Compound  Symmetry  Case  Functional  Calculated gap between filled and empty levels [eV]
Ge2Sb4STe7  Cm  neutral Te vacancy (site 5 of 7), 42-atom cell  r2SCAN  0.159